First-principles data

formula; system; theory; average effective coordination number of Zn; mean bond length around Zn [Å]; average effective coordination number of In; mean bond length around In [Å]; average effective coordination number of Li; mean bond length around Li [Å]
zinc-blende-type ZnO alloyed with Li and In at cation fractions of 8.33% and 8.33%, respectively; stress-free, one quasi-random Zn40Li4In4O48 cell; r²SCAN+rVV10; 4.0; 1.965; 4.0; 2.058; 3.9; 1.961